Compound; Space group; System; Functional; Surface energy [J/m²]
MgLa₂N₂(100) slab; No. 139; 9.3 Å film; PET-OMat-S (machine-learned potential); 0.94